Calculated properties

Crystal	Space group	Case	Method	Result
Zn2SiS4	I-4	temperature: 300	Boltzmann equation in PBEsol	average phonon thermal conductivity at 300 K from Boltzmann transport with the PBEsol functional 10.43 W m-1 K-1; PBEsol Boltzmann-transport lattice thermal conductivity κl along the lowest-κ direction at 300 K 9.65 W m-1 K-1; PBEsol-BTE phonon thermal conductivity anisotropy factor (maximum/minimum) at T = 300 K 1.12; average fractional linewidth Γ/ω at T = 300 K from the phonon BTE with PBEsol force constants 1.14 %; κC/(κP + κC) at T = 300 K (PBEsol phonon BTE) 0.74 %
Ca4Bi2O9	P-3c1	temperature: 300, grain: 20	Boltzmann equation in PBEsol	average phonon thermal conductivity at 300 K from Boltzmann transport with the PBEsol functional 5.43 W m-1 K-1; PBEsol Boltzmann-transport lattice thermal conductivity κl along the lowest-κ direction at 300 K 4.90 W m-1 K-1; PBEsol-BTE phonon thermal conductivity anisotropy factor (maximum/minimum) at T = 300 K 1.16; average fractional linewidth Γ/ω at T = 300 K from the phonon BTE with PBEsol force constants 1.93 %; κC/(κP + κC) at T = 300 K (PBEsol phonon BTE) 7.29 %; PBEsol mean LTC in 20 nm grains at 300 K from Boltzmann transport theory 1.91 W m-1 K-1
zinc-blende BeSe	F-43m	temperature: 300	Boltzmann equation in PBEsol	average phonon thermal conductivity at 300 K from Boltzmann transport with the PBEsol functional 110.18 W m-1 K-1; PBEsol Boltzmann-transport lattice thermal conductivity κl along the lowest-κ direction at 300 K 110.18 W m-1 K-1; PBEsol-BTE phonon thermal conductivity anisotropy factor (maximum/minimum) at T = 300 K 1.00; average fractional linewidth Γ/ω at T = 300 K from the phonon BTE with PBEsol force constants 0.15 %; κC/(κP + κC) at T = 300 K (PBEsol phonon BTE) 0.33 %
SrAl2O4	P21	temperature: 300	Boltzmann equation in PBEsol	average phonon thermal conductivity at 300 K from Boltzmann transport with the PBEsol functional 2.46 W m-1 K-1; PBEsol Boltzmann-transport lattice thermal conductivity κl along the lowest-κ direction at 300 K 2.24 W m-1 K-1; PBEsol-BTE phonon thermal conductivity anisotropy factor (maximum/minimum) at T = 300 K 1.17; average fractional linewidth Γ/ω at T = 300 K from the phonon BTE with PBEsol force constants 2.51 %; κC/(κP + κC) at T = 300 K (PBEsol phonon BTE) 22.73 %